DFT results

Within r2SCAN+rVV10, Pt(111) with a quarter monolayer of C (remark: the program warned about an electronic state; the added element's arrangement is assumed) is found to have a WF of 5.79 eV. In the lab, TiN (Fm-3m) shows a work function of 3.74 eV. Within PBEsol, the (375) facet of titanium(III) nitride (TiN) (space group Fm-3m, #225) (unreconstructed step, vicinal (111) with Ti-terminated terraces, second-lowest-energy edge in PBEsol at midway chemical potentials, least-coordinated atom Ti (2 neighbours), stoichiometric) (remark: not checked against measurements) is found to have a WF of 3.76 eV.